First-principles data

O* on Si-terminated TaSi2(10-12) (* = surface-bound atom)
functional: rev-vdW-DF2
remark: the surface itself rearranges
shortest bond from adsorbate O to surface Si: 1.74 Å
shortest bond from adsorbate O to surface Ta: 2.10 Å

atomic O adsorbed on Ni/Si-terminated NiSi(111) precovered with 13.0 Si per nm², 1.16 nm² cell
functional: rev-vdW-DF2
shortest bond from adsorbate O to surface Si: 1.69 Å

SiI2OCH(CH3)2 adsorbed on Si-terminated C54-TiSi2(111)
functional: rev-vdW-DF2
shortest bond from adsorbate O to surface Si: 1.89 Å
shortest bond from adsorbate Si to surface Ti: 2.53 Å
shortest bond from adsorbate Si to surface Si: 2.76 Å
C-C bond length within the adsorbate: 1.51 Å
C-O bond length within the adsorbate: 1.50 Å
O-Si bond length within the adsorbate: 1.79 Å

SiMe3(OMe) adsorbed on bare CoSi2(111), ending in a Si-Co-Si trilayer, molecularly adsorbed at 0.91 per nm²
functional: r2SCAN+rVV10
shortest bond from adsorbate O to surface Si: 1.95 Å
largest change in Si-O bond length on adsorption: 0.105 Å
largest change in C-O bond length on adsorption: 0.052 Å
largest change in Si-C bond length on adsorption: -0.020 Å

SiCl2OH adsorbate on the silicon-terminated (112) face of tetragonal-phase MoSi2
functional: rev-vdW-DF2
shortest bond from adsorbate O to surface Si: 1.84 Å
shortest bond from adsorbate Si to surface Mo: 2.48 Å
shortest bond from adsorbate Si to surface Si: 2.66 Å
O-H bond length within the adsorbate: 0.98 Å
O-Si bond length within the adsorbate: 1.83 Å
Si-Cl bond length within the adsorbate: 2.10 Å

RuO4 on Si(100)-(2×1) where every dimer carries one OH on one atom and one H on the other, the OH always on the same side of the row, molecularly adsorbed at 0.85 per nm²
functional: r2SCAN+rVV10
remark: the gap nearly closes, so it's sensitive to the cell and method; at best metastable, as a reacted form is lower in r2SCAN+rVV10; a bond of the surface opens
shortest bond from adsorbate O to surface Si: 1.71 Å
shortest hydrogen bond (O-H···O, from the surface's H to the acceptor): 2.18 Å
largest change in Ru-O bond length on adsorption: 0.209 Å